Formula	System	Theory	Remark	Result
dimer-reconstructed Si(100)-(2×1) surface with each dimer atom capped by one I	etch step (*Si)2(*SiI)SiI + I2(g) → (*Si)2SiI2 + *SiI2 (I2 breaking the Si-Si dimer bond), periodic surface cell, 1.18 nm² in area	rev-vdW-DF2//r2SCAN+rVV10	not checked against measurements; includes the strain of a crowded layer	E_ads before reaction (negative = bound) -0.36 eV
otherwise hydrogen-covered (000-1) face of 4H-SiC with bilayer steps	reaction CH3Cl(g) → CH3* + Cl* (dissociative adsorption; CH3 goes to the Si atom and Cl to the C atom) at an atom of a step's edge and the lower terrace's nearest (bare Si and bare C), slab model with a 2.62 nm² lateral cell	r2SCAN+rVV10	not checked against measurements	E_ads before reaction (negative = bound) -0.68 eV; reaction energy ΔE, separated reactants → product -2.59 eV; E_rxn at the most stable site found (product vs. separated reactants) -3.74 eV
hydroxylated monoclinic HfO2(-111), with 2.3 terminal OH and 2.3 bridging OH per nm²	reaction O-H* + SiMe3(OEt) → O-SiMe3* + EtOH (first ligand exchange), 1.31 nm² cell	HSE06-D3(BJ)//r2SCAN+rVV10	not checked against measurements	E_ads before reaction (negative = bound) -1.33 eV; reaction energy at the most stable site found, from separated reactants to separated products -0.69 eV
(0001) surface of β-Si3N4 covered by 6.0 NH2 and 6.0 NH per nm²	reaction N-Hf(NMe2)3* + NH3 → N-Hf(NH2)(NMe2)2* + HNMe2 (co-reactant's ligand exchange; following N-H* + Hf(NMe2)4 → N-Hf(NMe2)3* + HNMe2; the grafted Hf is bonded to one NH and one NH2 of the surface), slab model with a 1.50 nm² lateral cell	r2SCAN+rVV10	not checked against measurements	E_ads before reaction (negative = bound) -0.74 eV; reaction energy from separated reactants to separated products 0.14 eV; reaction energy at the most stable site found, from separated reactants to separated products -0.05 eV; energy of reaction from isolated reactants to adsorbed products, before any product desorbs -0.19 eV; E_des (product) 0.33 eV
α-cristobalite SiO2(101) surface with a single-silanol density of 4.9 nm⁻²	reaction Sn-O-H* + Hf(NMe2)4 → Sn-O-Hf(NMe2)3* + HNMe2 (next cycle's ligand exchange; following O-H* + SnCl4 → O-SnCl3* + HCl and then O-SnCl3* + H2O → O-SnCl2(OH)* + HCl and then O-SnCl2(OH)* + H2O → O-SnCl(OH)2* + HCl and then O-SnCl(OH)2* + H2O → O-Sn(OH)3* + HCl; the grafted Sn is bonded to one O and one OH of the surface), slab model with a 1.63 nm² lateral cell	r2SCAN+rVV10	not checked against measurements	E_ads before reaction (negative = bound) -2.62 eV
unmodified α-Al2O3(0001) surface	etch step Cl2(g) → Cl (on 1 Al) + Cl (on 1 O) (Cl2 breaking its Cl-Cl bond), periodic surface cell, 1.37 nm² in area	ωB97M-V//r2SCAN+rVV10	not checked against measurements	E_ads before reaction (negative = bound) -0.37 eV; ΔE_rxn (separated reactants → product) -0.91 eV
clean Si(001)-(2×1) surface	reaction AsH3(g) → AsH2* + H* (dissociative adsorption; AsH2 goes to the Si atom and H to the Ge atom) at the two atoms of one dimer (bare Si and bare Ge), slab model with a 2.36 nm² lateral cell	HSE06-D3(BJ)//r2SCAN+rVV10	not checked against measurements	E_ads before reaction (negative = bound) -1.26 eV; reaction energy ΔE, separated reactants → product -2.18 eV
bare InP(110)	reaction Al(CH3)3(g) → Al(CH3)2* + CH3* (dissociative adsorption; Al(CH3)2 goes to the P atom and CH3 to the In atom) at two bonded surface atoms (bare In and bare P), simulation box cross-sectional area: 1.47 nm2	r2SCAN+rVV10	not checked against measurements	adsorption energy E_ads of the reactant (negative = exothermic) -1.45 eV; product energy relative to the isolated reactants -1.30 eV